DFT results

Nb₂NiAs [P2₁/m, no. 11] by r²SCAN, from the Fermi surface -> mean plasma energy ħω_p 3.17 eV
Ti₄V₃ [P2₁/m, no. 11] by r²SCAN, from the Fermi surface -> mean plasma energy ħω_p 2.30 eV
Y₄ZrSi₃ [P3̄1m, no. 162] by r²SCAN, from the Fermi surface -> mean plasma energy ħω_p 2.08 eV
Sb₃Te₂ [R3̄m, no. 166] by r²SCAN+rVV10, from the Fermi surface -> mean plasma energy ħω_p 5.02 eV
Nb₂MoRu [Fm3̄m, no. 225] by r²SCAN, from the Fermi surface -> mean plasma energy ħω_p 4.64 eV
SrPdAl₄ [Pmma, no. 51] by r²SCAN, from the Fermi surface -> mean plasma energy ħω_p 3.27 eV
SrIrIn₂ [Cmcm, no. 63] by r²SCAN, from the Fermi surface -> mean plasma energy ħω_p 4.12 eV
Sc₃Pt₂ [I4/mmm, no. 139] by r²SCAN+rVV10, from the Fermi surface -> mean plasma energy ħω_p 5.04 eV
Mg₃CuGa₃ [C2/m, no. 12] by r²SCAN, from the Fermi surface -> mean plasma energy ħω_p 5.62 eV
BaPd₃Au₂ [P6/mmm, no. 191] by r²SCAN, from the Fermi surface -> mean plasma energy ħω_p 3.70 eV
BaTaSe₃ [P6₃/mmc, no. 194] by r²SCAN+rVV10, from the Fermi surface -> mean plasma energy ħω_p 2.36 eV
MgSb₂ [Immm, no. 71] by r²SCAN+rVV10, from the Fermi surface -> mean plasma energy ħω_p 5.41 eV